With DFT (PBEsol), we obtain for a sheet of WMoSe4 an IP of 5.25 eV. With GFN1-xTB (tight binding), we obtain for a sheet of WS2 (+4.5% uniaxial strain along a shortest lattice vector) a lowest q = 0 optical phonon frequency ν_opt (minus sign if imaginary) of 294.7 1/cm.